Computed values

| crystal | system | theory | remark | gain in potential energy (at 98.22 fs) [eV] | gain in potential energy (at 122.08 fs) [eV] | gain in potential energy (at 154.51 fs) [eV] | gain in potential energy (at 201.05 fs) [eV] | gain in potential energy (at 253.46 fs) [eV] | gain in potential energy (at 296.09 fs) [eV] |
|---|---|---|---|---|---|---|---|---|---|
| amorphous HfO2 with 6.7 OH per nm², then modified (OH replaced by Br: 3.3 per nm²) | recoil ejection of Hf from the surface, kick along the outward normal to the Hf atom, which has 5 Hf-O and 2 Hf-Br bonds to the surface and lies 3.55 Å below the highest atom, 1.19 nm² cell at 0 K, one trajectory after a recoil of 22.43 eV | r2SCAN molecular dynamics | may be off, as the trajectory didn't conserve energy well; a learned potential made the glass | 13.29 | 12.35 | 14.37 | 14.25 | 14.79 | 15.01 |